DFT results

Formula; Symmetry; Case; Method; Result
BaReF₆; No. 166; -; r2SCAN; mean atomic volume 14.9 Å3/atom
Cu₂₄Ge₇Sb; No. 44; -; r2SCAN; K0 139 GPa
germanium(IV) sulfide (GeS₂); No. 142; Ga(Ge) center; r²SCAN, against HSE06's band edges; "deepest defect level measured from the nearest band edge 1.13 eV; EA − EV 1.13 eV"
Bi₇As₉O₂₃; No. 1; -; r²SCAN+rVV10; "calculated density 6.96 g/cm³; cohesive energy per atom 4.18 eV atom⁻¹"
Y₃AlC₃; No. 176; -; r²SCAN+rVV10; "calculated density 4.60 g/cm³; energy relative to the most stable decomposition products 86 meV/atom; cohesive energy per atom 6.15 eV atom⁻¹"
Y₂Ir₆Be; No. 225; -; r2SCAN; calculated Eg 0.00 eV
Cd₃Sb₂O₆; No. 2; -; r2SCAN; formation energy per atom -1.23 eV atom⁻¹
Pt₂FeAl; No. 59; -; r2SCAN; formation energy per atom -0.69 eV atom⁻¹
sodium ditungstate (Na₂W₂O₇); No. 14; -; r2SCAN; "calculated density 5.85 g/cm³; energy relative to the most stable decomposition products 45 meV/atom; cohesive energy per atom 5.75 eV atom⁻¹"
BeB₁₂N₂; No. 166; -; HSE06 with spin-orbit coupling where it matters, averaged at 300 K, over all directions; avg. mh* at the HSE06 level 0.53 m₀
Ga37As34; P3; -; r²SCAN+rVV10; net spin moment 0.00 μB/atom
K₂BaIrO₄; No. 119; -; r2SCAN; "largest atomic magnetic moment 1.15 Bohr magnetons; volume magnetization μ0M 0.00 T; magnetic energy difference ΔE = E_other − EFM (lowest-energy other order) -6 meV per magnetic atom"